scheelite-type sodium bismuth tungstate (I-4, No. 82) by GGA-PBEsol → formation energy -2.04 eV/atom
Ge5Si3C2 (R3m) by HSE → formation energy 0.49 eV/atom
Pt2Si (P-62m) by DFT-LDA (remark: doubtful: it includes the strain energy of another functional's geometry) → formation energy -0.64 eV/atom [observed: Pt2Si (I4/mmm): formation enthalpy -213 kJ/mol (298 K)]
Sc2TeSe3 (P-4m2) by GGA-PBEsol → formation energy -1.21 eV/atom
LaCuOTe (lanthanum copper oxytelluride) (P4/nmm, No. 129) by r²SCAN → formation energy -2.08 eV/atom
RhLa2Te (R-3m, No. 166) by GGA-PBEsol → formation energy -1.07 eV/atom
LiCsTe (P4/nmm, No. 129) by r²SCAN → formation energy -1.27 eV/atom
GaMn2LiO4 (I-42m, No. 121) by r²SCAN (remark: not the ground state) → formation energy -2.00 eV/atom
Y2MgSiO6 (I4/m, No. 87) by r²SCAN → formation energy -3.41 eV/atom
MoAlN2 (I41/amd) by GGA-PBEsol → formation energy -0.70 eV/atom
MgTl2F4 (I4/mmm, No. 139) by GGA-PBEsol → formation energy -2.48 eV/atom
La2AgGa3 (Cm) by SevenNet-l3i5 (machine-learned potential) → formation energy -0.60 eV/atom
ZrCuGa (P-6m2) by GGA-PBEsol → formation energy -0.50 eV/atom
ZnMg3S4 (I-42m, No. 121) by WC (remark: doubtful: it includes the strain energy of another functional's geometry) → formation energy -1.28 eV/atom
Ta2GeSi3 (Cm, No. 8) by MACE-MPA-0 (machine-learned potential) → formation energy -0.34 eV/atom
Sr4SeS5 (Cm, No. 8) by GGA-PBEsol → formation energy -1.64 eV/atom
IrRuHfY (I4/mmm, No. 139) by OFR2 (remark: doubtful: it includes the strain energy of another functional's geometry) → formation energy -0.78 eV/atom
Ga2CS (I-42d, No. 122) by RPA@r²SCAN → formation energy -0.36 eV/atom
V3CN2 (Immm, No. 71) by PET-OMat-S (machine-learned potential) → formation energy -0.86 eV/atom
In3Zr3Mg2 (C222, No. 21) by MACE-MPA-0 (machine-learned potential) → formation energy -0.10 eV/atom
ScPt2Ni (P4/mmm) by SevenNet-l3i5 (machine-learned potential) → formation energy -0.91 eV/atom
InCsC2S6 (R-3, No. 148) by GGA-PBEsol → formation energy -0.18 eV/atom
CuCd2InS4 (I-42m) by GGA-PBEsol → formation energy -0.57 eV/atom
Ca2C (Fm-3m, No. 225) by RPA@r²SCAN → formation energy 0.27 eV/atom
IrO3 (iridium trioxide) (R-3c, No. 167) by HSE (remark: doubtful: it includes the strain energy of another functional's geometry) → formation energy -0.24 eV/atom
Cs4Cu3Ag (Pmm2) by AM05 → formation energy 0.36 eV/atom
Sn2Co2Si (P-3m1, No. 164) by MS2 → formation energy -0.08 eV/atom
MgLu2HfO6 (R3) by mBEEF → formation energy -3.63 eV/atom
Ag2BaSiTeS2Se (Cm, No. 8) by BLYP (remark: doubtful: this method may have relaxed the cell to another structure than the given one) → formation energy -0.81 eV/atom
Cu3CaGe (P4mm, No. 99) by PET-OMat-S (machine-learned potential) → formation energy -0.20 eV/atom
SnCu2MgTe4 (P-42m, No. 111) by LAK (remark: doubtful: it includes the strain energy of another functional's geometry) → formation energy -0.37 eV/atom
AlTlCu2Se4 (I-42m, No. 121) by GGA-PBEsol → formation energy -0.39 eV/atom